{"formula": "Pb₇Si₂C₃", "sg": "P3m1, #156", "xc": "DFT-r2SCAN", "enthalpy of formation [eV/atom]": 0.73}